{"formula": "product adduct in the gas-phase ligand-exchange reaction of TiBr4 with AlCl3 to give TiBr3Cl and AlBrCl2", "case": "singlet", "xc": "r2SCAN-D4//ωB97X-D3(BJ)", "remark": "not checked against measurements", "enthalpy at 298 K with respect to the infinitely separated reactants [kJ/mol]": -49.1}
{"formula": "InGaZnO4", "sg": "P2/m", "case": "zinc-site vacancy (V_{Zn}), Ga and Zn ordered in rows, charge +1, spin 1/2, about C1 symmetry, nucleus: Ga with 5 O at 1.86 to 2.07 Å, 2.88 Å from the atom with the most spin", "xc": "PBEsol on HSE06 geometries", "remark": "the state is in doubt", "⁶⁹Ga quadrupolar coupling constant CQ [MHz]": 28.0, "atomic spin population (Voronoi partitioning) [electrons]": 0.000}